Computed values

monoclinic Al2FeAc3O9 in #12 by r2SCAN+U -> magnetic moment per atom 0.0 μB per atom
tetragonal AlAgSi2As4 in #82 by HSE06 hybrid DFT -> magnetic moment per atom 0.0 μB per atom
orthorhombic Ti2PtZnLi2O8 in #19 by r2SCAN meta-GGA -> magnetic moment per atom 0.0 μB per atom
orthorhombic Rh4SrBaAs4 in #65 by r2SCAN meta-GGA -> magnetic moment per atom 0.0 μB per atom